DFT results

Q: What does r²SCAN+rVV10 give for monoclinic SbAs2P (Pm)?
A: The number of electrons in occupied 5s states per Sb atom is 1.8, the band center ε_5s − EF of occupied Sb states is -9.28 eV, the number of electrons in occupied 5p states per Sb atom is 2.8, the band center ε_5p − EF of occupied Sb states is -4.09 eV, the number of electrons in occupied 4s states per As atom is 1.8 and the band center ε_4s − EF of occupied As states is -11.23 eV.